Computed values

At the PET-OMAD-S (machine-learned potential) level, a neutral Si vacancy (site 3 of 4) in Ge₇Si₄C in Cm, no. 8 (36-site supercell, all Δμ = 0 relative to the elemental phases) shows a defect formation energy of 1.9 eV. At the PBEsol level, a neutral Ba vacancy (site 2 of 2) in Ba3Rh2BiO9 in P-3m1 (30-atom cell, from the pure elements) shows a defect formation energy of 7.5 eV. According to PET-OMat-S (machine-learned potential), neutral antisite Fe on the Cr sublattice in Ta₂CrFe₃ in R-3m, no. 166 (24-site supercell, all Δμ = 0 relative to the elemental phases) has a defect formation energy of 0.0 eV. At the PBEsol level, a neutral native Al interstitial in Ga₆AlP₃As₄ in Cm, no. 8 (42-site supercell, all Δμ = 0 relative to the elemental phases) (remark: doubtful: a label or description may not fit the structure that was computed) shows a defect formation energy of 2.6 eV. According to r²SCAN, a neutral Si vacancy (site 6 of 7) in GeSi₁₃ in Imm2, no. 44 (70-atom supercell, Ge-rich conditions) has a defect formation energy of 3.6 eV. According to r²SCAN, a neutral Zn vacancy (site 3 of 4) in Mg₃IrZn₈ in P3m1, no. 156 (36-site supercell, all Δμ = 0 relative to the elemental phases) has a defect formation energy of 0.4 eV. According to r²SCAN+rVV10, a neutral In vacancy (site 7 of 7) in In₇P₂Sb₅ in Cm, no. 8 (42-site supercell, all Δμ = 0 relative to the elemental phases) (remark: doubtful: it includes the strain energy of another functional's geometry) has a defect formation energy of 2.9 eV. According to PBEsol, a neutral Ga vacancy (site 2 of 3) in Ga6PAs5 in C2 (36-atom cell, from the pure elements) has a defect formation energy of 3.2 eV. According to MACE-MPA-0 (machine-learned potential), neutral antisite Zn on the Pd sublattice (site 2 of 7) in Pd₁₄ZnAs in Amm2, no. 38 (32-site supercell, all Δμ = 0 relative to the elemental phases) has a defect formation energy of -1.3 eV. According to MS0, a neutral O interstitial in ordered In₀.₅Ga₀.₅S₀.₅Te₀.₅ in P-6m2, no. 187 (32-site supercell, all Δμ = 0 relative to the elemental phases) (remark: doubtful: it includes the strain energy of another functional's geometry) has a defect formation energy of -1.0 eV. According to HSE06+D3(BJ), a neutral S vacancy in ordered GaSe₀.₇₅S₀.₂₅ in Pmn2₁, no. 31 (32-site supercell, all Δμ = 0 relative to the elemental phases) (remark: doubtful: it includes the strain energy of another functional's geometry) has a defect formation energy of 3.8 eV. At the HSE06 level, a neutral Bi interstitial in Y6PdBi2 in P31m (27-atom cell, from the pure elements) (remark: doubtful: it includes the strain energy of another functional's geometry) shows a defect formation energy of -0.2 eV. According to LDA, neutral antisite Te on the S sublattice in SnGe₂STe₂ in P3m1, no. 156 (24-site supercell, all Δμ = 0 relative to the elemental phases) (remark: doubtful: it includes the strain energy of another functional's geometry) has a defect formation energy of 0.6 eV. At the PBEsol level, neutral antisite Sn on the Ni sublattice in Y₅Ni₂Sn in Fmmm, no. 69 (32-site supercell, all Δμ = 0 relative to the elemental phases) shows a defect formation energy of -0.8 eV. At the SOGGA level, neutral antisite S on the Sn sublattice in PbSnSTe in P-1, no. 2 (32-site supercell, all Δμ = 0 relative to the elemental phases) (remark: doubtful: it includes the strain energy of another functional's geometry) shows a defect formation energy of 1.6 eV. At the MACE-MPA-0 (machine-learned potential) level, a neutral Sn vacancy in Cs₂Sn₂O₃ in R-3m, no. 166 (28-site supercell, all Δμ = 0 relative to the elemental phases) shows a defect formation energy of 2.0 eV.